Calculated properties

NbN (space group Fm-3m), at 7.5 GPa
functional: DFT-r2SCAN
average vF: 8.799 10⁵ m/s